At the r²SCAN molecular dynamics level, the recoil ejection of Br from the surface of initially bare amorphous InGaZnO<sub>4</sub>, then with 3.4 HBr per nm² added (kick along the outward normal to the Br atom, which has 1 Br-In bond to the surface and is outermost, 1.16 nm² cell at 0 K, one trajectory after a recoil of 4.614 eV) (remark: the fragment may still share charge with the slab where its flight was stopped; a learned potential made the glass) shows a force on Br at 16.3 fs (positive back toward the surface) of 1.50 eV/Å, a force on Br at 32.8 fs (positive back toward the surface) of 1.59 eV/Å, a force on Br at 50.8 fs (positive back toward the surface) of 1.38 eV/Å, a force on Br at 73.3 fs (positive back toward the surface) of 1.10 eV/Å, a force on Br at 97.3 fs (positive back toward the surface) of 0.81 eV/Å and a force on Br at 124.3 fs (positive back toward the surface) of 0.54 eV/Å.